Calculated properties

a mean-field microkinetic model on rev-vdW-DF2 (worse than guessing on published processes) run on thermal atomic layer deposition of rhodium from [Rh(acac)(cod)] and N2H4 on the Rh(100) surface, doses: 10 Pa for 2 s then 100 Pa for 10 s, with 5 s purges, acac: acetylacetonate, cod: 1,5-cyclooctadiene (remark: this model missed its lab check; the model has no sink for the precursor's carbon, so any that stays limits growth; rests on which adsorbates are assumed to crowd each other; the precursor may go on decomposing, so the real window may end far lower; the film may be impure) finished: T_low of the atomic layer deposition window, scanned from 50 to 400 °C = 400 °C